Compound	Space group	Case	Method	Remark	Result
Ti4GeSi	P4/mcc	(101) surface, 7.7 Å film	N12	-	density of states within about 0.2 eV of the Fermi level 1.023 states/eV per atom
HfCuP2	P4/nmm	Zn-on-Cu substitution, 1 out of 8	r²SCAN	-	substitution energy 0.9 eV
NiHf3Ge2	Pnma	-	HSEsol	-	computed band gap 0.0 eV
ZnMgCdO3	Cmc21	-	r²SCAN	-	mean electron mass 0.25 m_e
SnAuPd3Sr2Ge3	Cm	-	SG4	doubtful: it includes the strain energy of another functional's geometry	energy of formation -0.7 eV/atom
rutile ruthenia	-	Ge-on-Ru substitution, 1 out of 8	optB88-vdW	-	density of states within about 0.4 eV of the Fermi level 0.655 states/eV per atom
ordered GaTe0.25S0.75	Cm	ultrathin sheet, 1L	HSE06+D3	doubtful	ionization energy 5.7 eV
Sn2LaBa3O9	P-3m1	Ga-on-Sn substitution, 1 out of 4	WC	-	density of states within about 0.4 eV of the Fermi level 0.725 states/eV per atom
Sr2Mg3Ag2	C2/m	Al substituting for Mg (next to 4 Ag and 2 Mg), 1 in 12	r²SCAN	-	density of states within about 0.4 eV of the Fermi level 0.517 states/eV per atom
Pt12WMg3	P4/mmm	neutral Pt vacancy (site 5 of 5), 32-atom simulation cell, with respect to the elemental phases	r²SCAN	-	defect formation energy 1.6 eV
CoIn8	P31m	-	r²SCAN	-	density of states within about 0.4 eV of the Fermi level 0.474 states/eV per atom
NiZrHf2	P4/mmm	Pd-on-Ni substitution, 1 out of 8	HSE	-	density of states within about 0.4 eV of the Fermi level 0.767 states/eV per atom
Ta3WRu2	Imma	(001) surface, 13.4 Å film	r²SCAN	-	work function 4.8 eV
FrCu3S2	P-3m1	Mg substituting for Cu, 1 in 18	HSE	-	computed widest gap near the Fermi level 2.120 eV; computed gap between filled and empty levels 0.368 eV; largest spin moment on one atom 0.113 μB
PdCoAs6	C2/m	-	r²SCAN	doubtful: it includes the strain energy of another functional's geometry	energy of formation -0.2 eV/atom
HfH2Se2 (110)	C2/m	slab thickness = 13.2 Å	r²SCAN	-	computed band gap 1.5 eV
SnGaHf4N2	P-6m2	Ta-on-Hf substitution (site 2 of 2), 1 out of 16	HSE	-	density of states within about 0.4 eV of the Fermi level 0.302 states/eV per atom
MoCo2Pt	I-4m2	(100) surface, 7.3 Å film	BLYP	-	net moment 0.5 μB/atom
In2AlAs3	P-3m1	(10-10) surface, 6.8 Å film	HSE	-	computed band gap 0.0 eV
Ni3PtSi4	P21/m	Zn-on-Si substitution (next to 6 Ni and 2 Si), 1 out of 16	r2SCAN+SOC	-	density of states within about 0.4 eV of the Fermi level 0.254 states/eV per atom
BiNa2Cs	R-3m	neutral Na vacancy, 32-atom simulation cell, with respect to the elemental phases	r²SCAN	-	defect formation energy 1.2 eV
ordered W0.25Mo0.75Se1.5Te0.5	Pm	neutral Se vacancy (site 4 of 6), 24-atom host supercell	r2SCAN+rVV10	-	mean outward shift of the defect site's first shell of neighbours -0.036 Å; largest shift of a host atom 0.073 Å
ceria (CeO2)	Fm-3m	neutral Zn interstitial, 24-atom cell, O-rich	GGA-PBEsol	-	defect formation energy 3.0 eV
SnPb7S8	I4/mmm	Sb-on-Pb substitution (site 1 of 2), 1 out of 14	MS-PBEl	doubtful: it includes the strain energy of another functional's geometry	substitution energy 1.4 eV